{"formula": "C₂H₅(ads) → C₂H₄(ads) + H(ads) on the Rh(100) surface", "xc": "harmonic transition-state theory on RPBE//rev-vdW-DF2", "log10 of the forward rate constant in s⁻¹ at 200 °C": 10.3, "log10 of the forward rate constant in s⁻¹ at 300 °C": 10.8, "log10 of the forward rate constant in s⁻¹ at 400 °C": 11.1, "log10 kb (s⁻¹ per site, unit coverages) at 300 °C": 7.4}
{"formula": "reaction HCOOH* → COOH* + H* on Ir(111) precovered with 1.9 hfac per nm²", "case": "1.61 nm² cell, hfac: hexafluoroacetylacetonate", "xc": "harmonic transition-state theory on r2SCAN+rVV10//rev-vdW-DF2", "remark": "the same calculation in rev-vdW-DF2 missed its lab check on clean surfaces' barriers", "log10 of the forward rate constant in s⁻¹ at 200 °C": 5.9, "log10 of the forward rate constant in s⁻¹ at 300 °C": 7.0, "log10 of the forward rate constant in s⁻¹ at 400 °C": 7.7, "log10 kb (s⁻¹ per site, unit coverages) at 300 °C": 0.5}